Calculated properties

| formula | symmetry | theory | remark | ω_max(Γ) [1/cm] |
|---|---|---|---|---|
| tetragonal Ni5Co4Fe4 | I4/m | MEAM (force field) | without LO-TO splitting | 291 |
| IrIn2 | Fm-3m | PBEsol | without LO-TO splitting | 150 |
| cubic CuZr4Se4S4 | F-43m | PBEsol | without LO-TO splitting | 367 |
| rhombohedral Cd3Mg2STe4 | R3m | PET-MAD-S 1.6 (machine-learned potential) | without LO-TO splitting | 306 |
| hexagonal AlAu2Zr | P6_3/mmc | EAM (force field) | without LO-TO splitting | 230 |
| NbPtPd4 | Cmmm | PET-OMat-S (machine-learned potential) | without LO-TO splitting | 196 |
| orthorhombic ScLuS2Br2 | Pmm2 | rVV10 | without LO-TO splitting | 324 |
| rhombohedral GaInAg2Ca4 | R-3m | PBEsol | without LO-TO splitting | 193 |
| orthorhombic GaIn2Mg3 | Cmmm | PBEsol | without LO-TO splitting | 221 |
| tetragonal TcRb2Cl2Br4 | I4/mmm | PBEsol | without LO-TO splitting | 318 |
| monoclinic Nb2NiS6 | C2/m | rVV10 | without LO-TO splitting | 385 |
| rhombohedral Sn2Pd4ScMg | R-3m | PBEsol | without LO-TO splitting | 242 |
| rhombohedral SnCd2Pb2Se5 | R-3m | PET-OMAD-S (machine-learned potential) | without LO-TO splitting | 159 |
| rhombohedral Ni3Pd | R-3m | r²SCAN | without LO-TO splitting | 284 |
| SrZnBiSb | I4/mmm | PET-OMat-S (machine-learned potential) | without LO-TO splitting | 160 |
| rhombohedral NiInO3 | R3c | PBEsol | without LO-TO splitting | 585 |
| tetragonal CdLiPSe4 | I-4 | PBEsol | without LO-TO splitting | 429 |
| hexagonal Ni3Ti3Ge2Si | P-62m | PBEsol | without LO-TO splitting | 394 |
| MnPt2Zn8 | Immm | SevenNet-l3i5 (machine-learned potential) | not the ground state; without LO-TO splitting | 224 |
| RaAg2SiSe4 | I222 | PBEsol | without LO-TO splitting | 406 |
| orthorhombic ordered Mg0.5Zn0.5Se | Pna2_1 | PET-OMat-S (machine-learned potential) | without LO-TO splitting | 286 |
| monoclinic Pb5S2SeTe2 | C2/m | PBEsol | without LO-TO splitting | 182 |
| RbCaBrI2 | P21/m | MACE-MPA-0 (machine-learned potential) | without LO-TO splitting | 203 |
| monoclinic SnTiZr2Te8 | P2/m | rVV10 | without LO-TO splitting | 215 |
| orthorhombic In6Mg2Sr | Immm | MACE-MPA-0 (machine-learned potential) | without LO-TO splitting | 204 |
| tetragonal SnInCu | P4_2/mmc | PBEsol | without LO-TO splitting | 170 |
| orthorhombic Ni5Pt6Mo | Immm | EAM (force field) | without LO-TO splitting | 236 |
| monoclinic TiHfS2Se2 | C2/m | rVV10 | without LO-TO splitting | 310 |
| rhombohedral Zn6NiIrBa2 | R-3m | PBEsol | without LO-TO splitting | 309 |
| Fe5Pt4Pd | P4/mmm | EAM (force field) | without LO-TO splitting | 237 |
| trigonal ZrGe2O6 | P-31m | SevenNet-0 (machine-learned potential) | without LO-TO splitting | 702 |
| tetragonal MoWGe2Si2 | P4/mmm | PET-OMAD-S (machine-learned potential) | without LO-TO splitting | 406 |